Calculated properties

Bi2Mg2Sr (I4/mmm, no. 139) / GGA-PBEsol / reflectance at 589 nm: 51.73 % / refractive index at 589 nm: 4.921 / extinction coefficient at 589 nm: 2.391 / refractive index at 193 nm: 0.553 / extinction coefficient at 193 nm: 1.965
GaAsTe2 (R-3m, no. 166) / MS0 / reflectance at 589 nm: 82.85 % / refractive index at 589 nm: 2.208 / extinction coefficient at 589 nm: 6.419 / refractive index at 193 nm: 1.567 / extinction coefficient at 193 nm: 1.678
NbAgO3 (P4mm, no. 99) / HSE06+BSE / reflectance at 589 nm: 19.67 % / refractive index at 589 nm: 2.594
BiYO2F2 (P-4m2, no. 115) / HSE06+BSE / reflectance at 589 nm: 14.50 % / refractive index at 589 nm: 2.230
ZnSnSe2 (Pmmn, no. 59) / r²SCAN / reflectance at 589 nm: 45.60 % / refractive index at 589 nm: 4.047 / refractive index at 193 nm: 1.797 / extinction coefficient at 193 nm: 1.804
Bi2PbSrLi2 (P-3m1, no. 164) / PBEsol+D3(BJ) / reflectance at 589 nm: 63.98 % / refractive index at 589 nm: 3.908 / extinction coefficient at 589 nm: 4.394 / refractive index at 193 nm: 0.929 / extinction coefficient at 193 nm: 1.953
CdMg5O6 (P-6m2, no. 187) / HSE / reflectance at 589 nm: 6.525 % / refractive index at 589 nm: 1.686 / extinction coefficient at 589 nm: 0.000 / refractive index at 193 nm: 1.836 / extinction coefficient at 193 nm: 0.255
cubic perovskite NbBaO3 (Pm-3m, no. 221) / GGA-PBEsol / reflectance at 589 nm: 5.627 % / refractive index at 589 nm: 0.666 / extinction coefficient at 589 nm: 0.218 / refractive index at 193 nm: 1.781 / extinction coefficient at 193 nm: 0.464
Ba2LiNS (P4/mmm, no. 123) / r2SCAN+D3(BJ) / reflectance at 589 nm: 18.15 % / refractive index at 589 nm: 2.435 / extinction coefficient at 589 nm: 0.318 / refractive index at 193 nm: 2.176 / extinction coefficient at 193 nm: 1.393
B5N3As2 (Imm2, no. 44) / rSCAN / reflectance at 589 nm: 22.07 % / extinction coefficient at 589 nm: 0.042 / refractive index at 193 nm: 3.404 / extinction coefficient at 193 nm: 1.555
NaO (P42/mnm) / HSE / reflectance at 589 nm: 3.199 % / refractive index at 589 nm: 1.436 / extinction coefficient at 589 nm: 0.000 / refractive index at 193 nm: 1.494 / extinction coefficient at 193 nm: 0.013
CaSn2S3 (I4/mmm) / mTASK / reflectance at 589 nm: 38.89 % / refractive index at 589 nm: 3.979 / extinction coefficient at 589 nm: 1.119 / refractive index at 193 nm: 1.314 / extinction coefficient at 193 nm: 1.599
AgLaF4 (P4/mmm, no. 123) / PBE0-1/3 / reflectance at 589 nm: 4.064 % / refractive index at 589 nm: 1.505 / extinction coefficient at 589 nm: 0.000 / refractive index at 193 nm: 1.597 / extinction coefficient at 193 nm: 0.000
LiO (P4_2/mnm, no. 136) / MS2 / reflectance at 589 nm: 6.008 % / refractive index at 589 nm: 1.649 / extinction coefficient at 589 nm: 0.000 / refractive index at 193 nm: 2.019 / extinction coefficient at 193 nm: 0.008
YRbO2 (R-3m) / DD-RSH-CAM / reflectance at 589 nm: 7.417 % / refractive index at 589 nm: 1.749 / extinction coefficient at 589 nm: 0.000 / refractive index at 193 nm: 1.964 / extinction coefficient at 193 nm: 0.095
B2 AlRh / r²SCAN / reflectance at 589 nm: 45.07 % / refractive index at 589 nm: 2.776 / extinction coefficient at 589 nm: 2.441 / extinction coefficient at 193 nm: 1.732
BiCdO2I (I4mm, no. 107) / HSE / reflectance at 589 nm: 17.50 % / refractive index at 589 nm: 2.439 / extinction coefficient at 589 nm: 0.000 / refractive index at 193 nm: 2.328 / extinction coefficient at 193 nm: 1.266
KCO3 (R-3c, no. 167) / mTASK / reflectance at 589 nm: 68.91 % / refractive index at 589 nm: 0.202 / extinction coefficient at 589 nm: 1.072 / refractive index at 193 nm: 0.609 / extinction coefficient at 193 nm: 0.207 [lab value: KCO3 (P21/c): refractive index 1.506 (single crystal, greatest principal value, immersion)]